Ta2Ni4Zn3 (space group P-3m1) | r2SCAN | ε′(633 nm) 10 | imaginary permittivity ε″ at 633 nm 23
Tl2ZrSeS2 (space group P2_1/m) | r2SCAN+rVV10 | S 3p orbital occupancy per atom 4.7 | barycentre of the filled part of the S 3p band referenced to the valence band edge Ev -3.08 eV